crystal & space group & method & result \\
\hline
Ga$_2$Al$_2$As$_3$P & Fmm2 & SevenNet-0 (machine-learned potential) & maximum zone-centre phonon frequency ω$_{max}$ of the modelled cell 367.8 cm-1; excess enthalpy over a mechanical mixture of P$\bar{4}$m2 GaAlP$_2$ and P$\bar{4}$m2 GaAlAs$_2$ -1.780 meV atom⁻¹ \\
Zn3HgTe4 & P-43m & MACE-MPA-0 (machine-learned potential) & maximum zone-centre phonon frequency ω$_{max}$ of the modelled cell 157.6 cm-1; excess enthalpy over a mechanical mixture of F$\bar{4}$3m HgTe and F$\bar{4}$3m ZnTe 13.73 meV atom⁻¹ \\
Pb$_4$Te$_3$S & Pm$\bar{3}$m & r2SCAN meta-GGA & maximum zone-centre phonon frequency ω$_{max}$ of the modelled cell 84.17 cm-1 \\
B$_2$NAs & P3m1 & MACE-MPA-0 (machine-learned potential) & maximum zone-centre phonon frequency ω$_{max}$ of the modelled cell 851.5 cm-1 \\